wurtzite ZnO (P63mc), vacancy of Zn, charge -1, spin 1/2, about Cs symmetry, nucleus: Zn with 4 O at 1.94 to 2.00 Å, 2.0 Å from the atom with the most spin, mean of 2 alike by HSE06 hybrid DFT → ⁶⁷Zn electric quadrupole coupling e²qQ/h 17.1 MHz, quadrupole asymmetry parameter 0.48, ∫(ρ↑ − ρ↓) dV over the atom's Voronoi cell 0.005 electrons, s-orbital spin population in the atom's PAW sphere -0.005 electrons, PAW-sphere p spin population of the atom -0.006 electrons, Nd↑ − Nd↓ in the atom's PAW sphere 0.015 electrons